Simulation summary

[HSE06 on r2SCAN geometries] non-crystalline In-Ga oxide of metal composition In:Ga = 1:2, O atom (bonded to 4 In; 3.45 Å from the defect) at an O vacancy holding one H (charge +1; as H on metal; the missing O was bonded to 2 In and 1 Ga; nearest metals Ga at 1.7 Å, In at 2.1 Å, In at 2.3 Å, Ga at 3.4 Å and Ga at 3.5 Å) (remark: such values missed their lab check; a learned potential made the glass): C_Q(¹⁷O) = 5.13 MHz
[r2SCAN+rVV10] otherwise clean AlN(10-10), reaction OH* + H* → O* + H2(g) (elimination from an adsorbed fragment; the group's H leaves with the other site's H, and its O atom bonds to that site) at two bonded surface atoms (Al-OH and N-H), 1.23 nm² cell (remark: its k-points omit Γ, so the gap may be too wide): highest occupied orbital energy E_HOMO of the unreacted slab (vacuum level at zero) = -6.06 eV, lowest unoccupied orbital energy of the unreacted slab on the vacuum scale = -2.61 eV, vacuum-aligned highest occupied eigenvalue of the slab in the final state without any gas-phase product = -5.90 eV, energy of the slab's lowest unoccupied state relative to the vacuum level after reaction and removal of any gas-phase product = -2.66 eV
[HSE06 on r2SCAN+rVV10 geometries] 2H-WSe2:Cl (P63/mmc, [Cl] = 6.7×10²⁰ cm⁻³, 2.08% of Se sites), bulk layered crystal, periodic array of neutral dopants, at the undoped r2SCAN+rVV10 lattice, no spin-orbit coupling (remark: not checked against measurements): energy shift of the top of the valence band on doping, with the cores of the host atoms lined up = -0.030 eV, unfolded spectral weight of the valence band maximum = 99 %, Cl character of the VBM = 0.2 %, energy shift of the bottom of the conduction band on doping, with the cores of the host atoms lined up = -0.065 eV, band-unfolding weight of the CBM state = 95 %, Cl contribution to the conduction band minimum = 1.4 %
[r²SCAN] Rh atom inserted into amorphous TeO2, charge +3, mean over cells' lowest sites (remark: this method missed its lab check; a learned potential made the glass): shortest Rh–X distance (X = any atom) = 1.98 Å
[CCSD(T)//ωB97X-D3(BJ)] gas-phase reaction SiH2F2 + H2 → SiH3F + HF: enthalpy of reaction at 298 K = 140.5 kJ mol⁻¹
[B3LYP-D4/C-PCM] Hf-O bond breaking by OH⁻(aq) in HfO2 modeled as a HfF3-OHf(OH)3 cluster, 3 further explicit waters, etchant at 1 mol/L, hydrolysis (remark: this method missed its lab check; the metal has fewer neighbors than in many solids, so may react far more easily than its film; the metal may hold too few waters; ωB97M-V's barriers on metals are below measured ones; forms with a further bridge, which can be much lower, were left out): G(top) − G(bottom) at 25 °C for the two points that set the ωB97M-V barrier = 61.9 kJ mol⁻¹
[rev-vdW-DF2] amorphous HfO2 slab bearing 6.7 OH per square nanometer of surface, band of the O-H stretch of weakly hydrogen-bonded OH bonded to two Hf (the lower in wavenumber of 2 such; one mode per cell) at the reacting site before the step O-H* + O-HfCl3* → (O)2HfCl2* + HCl (earlier: HfCl4 binds at O-H and loses Cl as HCl), 1.2 nm² cell (remark: not checked against measurements; one small patch, and a learned potential made the glass): infrared intensity I_⊥ (per cell, field perpendicular to the surface plane) = 84 km/mol
[PBEsol ΔSCF on r2SCAN+rVV10 geometries] amorphous SiO2 bearing 4.1 OH groups per square nanometer, surface O atom (bonded to H and Si, and to Zr of the adsorbate; 0.6 Å below the adsorbate-free surface's top heavy atom) beside the adsorbed product of the step O-H* + (O)2Zr(NMe2)2* → (O)3Zr(NMe2)* + HNMe2 (earlier: Zr(NMe2)4 binds at O-H and loses NMe2 as HNMe2, then the grafted group loses NMe2 as HNMe2 to another O-H), coverage 0.69 per nm² (remark: its lab check passed, but had no case like this; one small patch, and a learned potential made the glass; the surface is metastable, as it has a lower form; the product may have lower forms): O 1s core-level binding energy (CLBE, from the surface's pre-adsorption vacuum level, aligned to one measured peak) = 539.12 eV, O 1s binding energy shift relative to the substrate peak = 0.96 eV
[RPBE//rev-vdW-DF2] the reaction Cu(CH3CH(CH2)CH3)* + H* → Cu* + CH3CH(CH3)CH3* on Al/Cu-terminated η2-CuAl(001) (axes b < c < a) (remark: a lower minimum lies just before the saddle): reaction barrier referenced to the separately adsorbed reactants = 0.94 eV
[r2SCAN with half a core hole] amorphous phase of In-Ga-Zn-O with 1:1:2 cation stoichiometry, O atom (neighbours Zn at 1.96 Å (which has 4 O), Zn at 1.98 Å (4 O), Zn at 2.01 Å (4 O), In at 2.20 Å (6 O); 2.57 Å from the defect) at an O vacancy (charge 0; the missing O was bonded to 1 Ga and 3 Zn; nearest metals Ga at 1.4 Å, Zn at 1.7 Å, Zn at 2.0 Å, Zn at 2.2 Å and In at 2.9 Å), 1 eV broadening, energy scale calibrated to ZnO's measured peak (remark: such values missed their lab check; a learned potential made the glass): O K-edge absorption onset at a cross section of 0.25 Mb = 531.60 eV, center of mass of the O K-edge XAS spectrum between 528 and 548 eV = 539.03 eV, position of the 1st of 3 absorption peaks at the O K edge = 533.7 eV, absorption peak position E_peak at the O K edge (peak 2 of 3) = 541.4 eV, oxygen K-edge NEXAFS peak position (3rd peak out of 3) = 543.2 eV
[rev-vdW-DF2] the reaction AlCl2I* → AlClI* + Cl* on Al-terminated Ni2Al3(10-11) (remark: this method puts whole depositions too far uphill): ΔE_rxn (species adsorbed separately) = 0.03 eV
[r2SCAN+rVV10] 4H-SiC(0001), with one OH on each top Si atom, band of the O-H stretch of hydrogen-bonded OH bonded to Hf and Si (the lower in wavenumber of 2 such; one mode per cell) at the reacting site after the step O-H* + Hf(NMe2)4 → O-Hf(NMe2)3* + HNMe2, 1.0 nm² cell (remark: not checked against measurements; an idealized termination; the product may have lower forms): infrared intensity I_⊥ (per cell, field perpendicular to the surface plane) = 0.9 km/mol
[GGA-PBEsol] Co (P6_3/mmc, No. 194), under a constant hydrostatic tension of 2 GPa, in tension along [0001], other stresses relaxed, stress and strain counted from the hydrostatic state (remark: past the first instability in PBEsol): transverse strain perpendicular to the loading direction and to [2-1-10] at 27.5% tensile strain = -3.2 %, transverse strain perpendicular to the loading direction and to [2-1-10] at 30% tensile strain = -3.4 %, transverse strain perpendicular to the loading direction and to [2-1-10] at 32.5% tensile strain = -3.5 %
[r2SCAN+rVV10 on rev-vdW-DF2 geometries] bare rutile TiO2(110), ordered monolayer of the thiol C6H5F9S (R-SH → RS* + H*, R = 1H,1H,2H,2H-perfluorohexyl, H* on a surface anion), 3.49 molecules per nm², 2 per cell (remark: this kind of calculation missed its lab check; sensitive to the slab's thickness; such changes were mostly too negative; protons moved, so the layer isn't quite the equation's product): coating-induced work function change Δφ from the vacuum level shift under flat-band conditions = 0.16 eV
[TASK on r2SCAN geometries] AlSb:Zn (F-43m, N_Zn = 2.7×10²⁰ cm⁻³, 1.56% of Al sites), periodic array of neutral dopants, at the undoped r2SCAN+rVV10 lattice, no spin-orbit coupling (remark: the same calculation in HSE06 missed its lab check): optical m* for p-type carriers = 0.409 m_e, ω_p (unscreened) = 0.950 eV
[transition-state theory with Eckart tunneling on ωB97M-V//ωB97X-D3(BJ)] vapor-phase ligand metathesis of MoOCl4 with Ga(CH3)3 giving MoO(CH3)Cl3 and Ga(CH3)2Cl (remark: not checked against measurements; overstated, as the saddle lies below the reactants): log10 of the per-collision reaction probability at 100 °C in the high-pressure limit = -5.8, log10 of the per-collision reaction probability at 200 °C in the high-pressure limit = -5.8, log10 of the per-collision reaction probability at 300 °C in the high-pressure limit = -5.9, log10 of the per-collision reaction probability at 400 °C in the high-pressure limit = -5.8
[r2SCAN+rVV10] polar orthorhombic (Pca21) Hf0.5Zr0.5O2 with Gd on 12.5% of the cation sites and compensating vacancies on 3.12% of the O sites, clamped to the polar phase's (001) plane at -2% biaxial strain, in its own lowest orientation, one quasi-random Hf14Zr14Gd4O62 cell: effective coordination number (ECN) of O = 3.3, mean interatomic distance from O to its bonded neighbors = 2.140 Å
[r2SCAN+rVV10//rev-vdW-DF2] Al(CH3)3 adsorbed on the mixed aluminum/scandium-terminated (111) face of Al3Sc already covered with 5.2 iodine atoms per square nanometer, 1.16 nm² cell (remark: the same calculation in rev-vdW-DF2 missed its lab check on clean surfaces): adsorption energy ΔE_ads (exothermic negative) = -0.66 eV
[ωB97X-D3(BJ)] the gas-phase ligand exchange Nb((CH3)3CN)(N(CH3)2)3 + Zn(C2H5)2 → Nb((CH3)3CN)(N(CH3)2)2(C2H5) + Zn(N(CH3)2)(C2H5): molar reaction entropy Δ_rS at T = 298 K and p = 1 bar = 28.8 J/(mol K), reaction zero-point energy change ΔE_ZPE = -2.1 kJ mol⁻¹
[harmonic transition-state theory on rev-vdW-DF2] the reaction Si3H8* → SiH3SiHSiH3* + H* on Ni/Si-terminated NiSi(111) precovered with 2.6 PF3 per nm², 1.16 nm² cell (remark: this method missed its lab check on clean surfaces' barriers; an adsorbed state may be short-lived): log10 k_f(200 °C) in s⁻¹ = 10.8, log10 k_f(300 °C) in s⁻¹ = 11.2, log10 k_f(400 °C) in s⁻¹ = 11.4
[r2SCAN ΔSCF] amorphous Ga2O3, O atom (of a hydroxyl; neighbours Ga at 1.88 Å (which has 4 O), Ga at 1.96 Å (6 O); H at 0.978 Å; 0.98 Å from the defect) at interstitial H (charge +1; as a hydroxyl; nearest metals Ga at 2.4 Å, Ga at 2.5 Å, Ga at 2.5 Å, Ga at 2.6 Å and Ga at 3.0 Å) (remark: a learned potential made the glass; without the cell's charged background, about 0.2 eV higher per unit of positive charge): core-electron binding energy shift ΔCEBE of O 1s from the O mean in the defect-free film = 1.30 eV
[TASK on r2SCAN geometries] BAs (F-43m) with a substitutional silicon concentration of 2.3×10²¹ cm⁻³ (6.25% of the arsenic sublattice), periodic array of neutral dopants, at the undoped r2SCAN lattice, no spin-orbit coupling (remark: the same calculation in HSE06 missed its lab check): rigid-band m*_opt of the dopant-free host at matched hole concentration = 0.342 m_e, ħω_p (unscreened, undoped host in the RBA, equal hole density) = 3.03 eV
[PBE0-D3(BJ)/SMD//B3LYP-D4] aqueous-phase Si–N bond breaking by HF in silicon nitride modeled by the Si(NH2)3-NH2 cluster, no further explicit waters, etchant at 1 mol/L, associative path (remark: this method missed its lab check; ωB97M-V's Si-N barriers are far below those from measured etch rates): Gibbs free energy barrier at 25 °C (largest rise from the reactants or any preceding minimum) = 43.5 kJ mol⁻¹, log10 of the pseudo-first-order Eyring rate constant per bond in s⁻¹ at 25 °C and 1 mol/L etchant = 5.2
[r2SCAN+rVV10] a 2-atom Nb cluster on Al(111), lowest form found, unreacted with the surface (remark: this method missed its lab check): binding energy per atom relative to isolated adatoms (positive = bound) = 1.05 eV, dissociation energy for loss of one atom as an isolated adatom = 2.09 eV, energy per atom relative to the bulk metal = 2.06 eV, cluster binding energy per atom with respect to atoms in vacuum (> 0 if bound) = 4.70 eV